DFT-PBEsol run on InAlTe2 [Cm], +3% uniaxial strain along [100], other dimensions held finished: E_strained − E_unstrained = 4.318 meV atom⁻¹, stress along the uniaxial loading direction (positive for tension) = 1.641 GPa
GFN1-xTB (tight binding) run on GeBi2Te4 [R-3m], -2.4% uniaxial strain along [11-20] finished: E_strained − E_unstrained = 1.844 meV atom⁻¹, stress along the uniaxial loading direction (positive for tension) = -0.951 GPa
MACE-MPA-0+D3(BJ) (machine-learned potential) run on C4H9PO4S [No. 7], +1% uniaxial strain along [001] finished: E_strained − E_unstrained = 0.045 meV atom⁻¹, stress along the uniaxial loading direction (positive for tension) = 0.139 GPa
PET-MAD-S 1.6+D3(BJ) (machine-learned potential) run on In3VO7 [R3m], +2% biaxial strain in the (0001) plane, other dimensions held finished: E_strained − E_unstrained = 6.817 meV atom⁻¹, mean in-plane stress σ∥ (positive = tensile) = 3.657 GPa
GFN1-xTB (tight binding) run on Al4 As1 Ga2 P5 [No. 156], -3% biaxial strain in the (0001) plane finished: E_strained − E_unstrained = 19.14 meV atom⁻¹, mean in-plane stress σ∥ (positive = tensile) = -5.067 GPa
DFT (LDA) run on GeSi5 [P3m1], -1.2% uniaxial strain along [11-20] finished: E_strained − E_unstrained = 1.554 meV atom⁻¹, stress along the uniaxial loading direction (positive for tension) = -2.053 GPa
PET-MAD-S 1.6 (machine-learned potential) run on Cu3 Ni1 Ru1 [No. 44], +1.12% shear strain between [010] and [100] finished: E_strained − E_unstrained = 0.503 meV atom⁻¹, shearing stress (τ) = 1.260 GPa
DFT-PBEsol run on antimony sulfide (Sb2S3), two-dimensional crystal, -0.8% uniaxial strain along a shortest lattice vector finished: E_strained − E_unstrained = 0.338 meV atom⁻¹, uniaxial stress as force per unit width (positive for tension) = -0.339 N/m
PET-OMAD-S (machine-learned potential) run on delafossite PdCoO2, +3% shear strain between [1-100] and [0001] finished: E_strained − E_unstrained = 1.521 meV atom⁻¹, shearing stress (τ) = 1.660 GPa
optPBE-vdW run on Al1 Au1 Cu1 In1 Te4 [No. 82], +1.6% biaxial strain in the (110) plane finished: E_strained − E_unstrained = 3.604 meV atom⁻¹, mean in-plane stress σ∥ (positive = tensile) = 1.161 GPa
GFN1-xTB (tight binding) run on Al6 As1 P5 [No. 8], -1% uniaxial strain along [001] finished: E_strained − E_unstrained = 0.656 meV atom⁻¹, stress along the uniaxial loading direction (positive for tension) = -0.982 GPa
MACE-MPA-0 (machine-learned potential) run on rock-salt BaS [Fm-3m], +2.4% biaxial strain in the (111) plane, other dimensions held finished: E_strained − E_unstrained = 12.09 meV atom⁻¹, mean in-plane stress σ∥ (positive = tensile) = 2.298 GPa
MACE-MPA-0 (machine-learned potential) run on C1 Fe2 Ru1 Zn1 [No. 123], +1.2% uniaxial strain along [001] finished: E_strained − E_unstrained = 1.740 meV atom⁻¹, stress along the uniaxial loading direction (positive for tension) = 3.929 GPa
DFT (r2SCAN) run on Al3 As1 N2 [No. 119], +1.5% biaxial strain in the (001) plane finished: E_strained − E_unstrained = 2.992 meV atom⁻¹, mean in-plane stress σ∥ (positive = tensile) = 2.415 GPa
DFT-PBEsol run on anticotunnite lithia, -3% biaxial strain in the (100) plane finished: E_strained − E_unstrained = 9.527 meV atom⁻¹, mean in-plane stress σ∥ (positive = tensile) = -6.432 GPa
PET-OMAD-S (machine-learned potential) run on Ti2BiSb3 [Fmm2], +1% biaxial strain in the (001) plane, other dimensions held finished: E_strained − E_unstrained = 2.773 meV atom⁻¹, mean in-plane stress σ∥ (positive = tensile) = 2.022 GPa